{"formula": "NiSi", "sg": "Pnma", "case": "free-standing 1.07 nm diameter [001] nanowire, 42 atoms per repeat, as Ni21Si21, 300 K, current along the wire", "xc": "RPBE on rescaled r2SCAN geometries", "remark": "not checked against measurements; partly reconstructed from the ideal cut", "ballistic Landauer conductance at μ − E_F = -0.2 eV [G₀]": 2.42, "ballistic Landauer conductance at μ − E_F = -0.1 eV [G₀]": 2.78, "ballistic Landauer conductance at μ − E_F = +0.1 eV [G₀]": 2.44, "ballistic Landauer conductance at μ − E_F = +0.2 eV [G₀]": 2.80}